Computed values

Within SG4, InLaSe3 [R3m] (remark: doubtful: it includes the strain energy of another functional's geometry) is found to have a formation energy of -1.12 eV per atom.
Cd6S5Se [R3m] was studied in DFT (PBEsol), where its formation energy equals -0.61 eV per atom.
Within MACE-MPA-0 (machine-learned potential), Nb5CN4 [R-3m] is found to have a formation energy of -0.85 eV per atom.
Within MACE-MPA-0 (machine-learned potential), AlRu7 [P-6m2] is found to have a formation energy of -0.09 eV per atom.
AlYLaMg [P-43m] was studied in r2SCAN meta-GGA, where its formation energy equals -0.29 eV per atom.
Within r2SCAN meta-GGA, NiPdRb2H6 [P-3m1] is found to have a formation energy of -0.25 eV per atom.
MoPt2Se3Te3 [P3m1] was studied in r2SCAN+rVV10, where its formation energy equals -0.32 eV per atom.
Within DFT-LDA, HgTi2Zr2 [Cmmm] (remark: doubtful: it includes the strain energy of another functional's geometry) is found to have a formation energy of -0.06 eV per atom.
Within PET-OMAD-S (machine-learned potential), Al5PdY [P4/mmm] is found to have a formation energy of -0.53 eV per atom.
Within SevenNet-0 (machine-learned potential), BiFeTi3Sc3Sb [P-62m] is found to have a formation energy of -0.55 eV per atom.
Within r2SCAN meta-GGA, Ga2Nb4BC [P-31m] is found to have a formation energy of -0.60 eV per atom.
Zn3Mg2Te5 [Imm2] was studied in HSE06 hybrid DFT, where its formation energy equals -0.77 eV per atom.
Mn2NiZnC [P4/mmm] was studied in SCAN (remark: doubtful), where its formation energy equals -0.08 eV per atom.
Au8WNb [P4/m] was studied in r2SCAN meta-GGA, where its formation energy equals 0.21 eV per atom.
Within r2SCAN meta-GGA, AlB4N5 [I-4m2] is found to have a formation energy of -1.22 eV per atom.
Within r2SCAN+D3(BJ), MoTiV2S8 [Pmm2] is found to have a formation energy of -1.14 eV per atom.